DFT results

We ran rev-vdW-DF2 on the band of the Hf-N stretch of N bonded to two C and Hf (mixed with the rock of CH3 bonded to C; 2 modes per cell) at the reacting site after the step O-H* + O-Hf(NEtMe)3* → (O)2Hf(NEtMe)2* + HNEtMe (earlier: Hf(NEtMe)4 binds at O-H and loses NEtMe as HNEtMe) on amorphous SiO2 slab bearing 4.1 OH per square nanometer of surface (1.5 nm² cell) (remark: one small patch, and a learned potential made the glass; the product may have lower forms) and found that its average length of the bonds undergoing the stretching vibration is 2.000 Å.
We ran r²SCAN+rVV10 on the band of the antisymmetric C-H stretch of CH3 bonded to Si (6 modes per cell) at the reacting site after the step Si-H* + SiMe3(NMe2) → Si-SiMe3* + HNMe2 on Si(110), with one H on each top Si atom (1.3 nm² cell) (remark: the product may have lower forms) and found that its average length of the bonds undergoing the stretching vibration is 1.093 Å and its Cartesian interatomic force constant along the bond is 30.3 eV/Å².